formula	symmetry	case	functional	remark	heat of formation [eV atom⁻¹]	experiment
FScSe	P6$_3$mc	-	PET-MAD-S 1.6 (machine-learned potential)	-	-2.8	-
NbIr$_2$Co intermetallic	P4/mmm	-	r2SCAN meta-GGA	-	-0.5	-
TiCo$_4$Al$_3$ intermetallic	I4/mmm	-	PET-OMat-S (machine-learned potential)	-	-0.6	-
CGePb$_6$	Cmm2	-	r2SCAN meta-GGA	-	0.4	-
Ta$_2$Nb$_3$Ti$_2$ intermetallic	R$\bar{3}$m	-	DFT (PBEsol)	-	0.0	-
PbSn2ZnTe4	Pmm2	-	DFT (PBEsol)	-	-0.2	-
InAlS2	I4/mcm	-	RPA@r2SCAN	-	-1.1	-
ZrTi2Pt2NiGe3	P1	P1 order with 50% unlike pairs	DFT (PBEsol)	-	-0.9	-
S$_3$SeSn$_4$Te$_4$	P3m1	-	rev-vdW-DF2	-	-0.1	-
Fe$_7$SnAl$_4$ intermetallic	P$\bar{3}$m1	-	OFR2	doubtful: it includes the strain energy of another functional's geometry	-0.1	-
Ag$_2$CuNTe$_4$	P$\bar{4}$2$_1$m	-	r2SCAN meta-GGA	-	0.3	-
C$_9$Si$_2$Sn	P$\bar{4}$m2	-	DFT (PBEsol)	-	0.7	-
potassium lithium lanthanum iodide KLi$_2$LaI$_6$	R3	-	HSE06 hybrid DFT	-	-1.6	-
Ge$_3$O$_8$Sr$_2$	C2/m	-	LAK	doubtful: it includes the strain energy of another functional's geometry	-2.4	-
Pb$_5$Se$_4$Te$_4$Zn$_3$	Cm	-	TPSS	doubtful: it includes the strain energy of another functional's geometry	-0.3	-
lanthanum hafnium nitride La$_3$HfN$_2$	I4/mmm	-	revTPSS	doubtful: it includes the strain energy of another functional's geometry	-0.9	-
Li$_5$Al$_2$ intermetallic	C2/c	-	AM05	doubtful: it includes the strain energy of another functional's geometry	-0.1	-
NbW3Se5Te3	P3m1	-	SCAN	doubtful: it includes the strain energy of another functional's geometry	-0.4	-
C$_{20}$H$_{10}$Br$_8$O$_4$	P$\bar{1}$	-	r2SCAN+D3(BJ)	doubtful: it includes the strain energy of another functional's geometry	-0.2	-
Pb2CuO2ClBr	I4mm	-	r2SCAN meta-GGA	-	-1.1	-
YNiAg	Pmma	-	HSE06 hybrid DFT	doubtful: it includes the strain energy of another functional's geometry	-0.3	-
stannane	I$\bar{4}$3m	-	r2SCAN+D3(BJ)	-	0.3	-
CoIr$_6$Al intermetallic	P4/mmm	-	PET-OMat-S (machine-learned potential)	-	-0.2	-
cubic rubidium manganese trichloride	-	-	HSE06 hybrid DFT	doubtful: it includes the strain energy of another functional's geometry	-1.8	RbMnCl3 (hexagonal, hexagonal BaTiO3 type, P63/mmc): formation enthalpy -224.7 kcal/mol (298 K, solution calorimetry)